Simulation summary

r²SCAN gives tetragonal Sr3Zn2O4Cl2 in #139 an energy spacing of the two uppermost valence bands of 0.03 eV.
HSE06 gives tetragonal Tl2Ba3SrCu2HgO10 in #107 a calculated minimum direct energy gap of 1.21 eV.